Computed values

With HSE06, we obtain for a defect pair of a substitutional Y impurity at the Al site and a N vacancy defect in aluminum nitride (AlN) (charge +2, spin 1/2, about Cs symmetry, nucleus: N with 4 Al at 1.85 to 1.94 Å, 1.85 Å from the atom with the most spin, mean of 2 alike) an isotropic ¹⁴N hyperfine coupling a of 5.38 MHz, an axial ¹⁴N hyperfine coupling b (A∥ = a + 2b) of 0.91 MHz, a quadrupole coupling eQVzz/h of ¹⁴N of 0.70 MHz, a field-gradient asymmetry η of 0.52, a net spin on the atom (in its Voronoi cell) of 0.018 electrons and a net s spin on the atom (in its PAW sphere) of 0.002 electrons.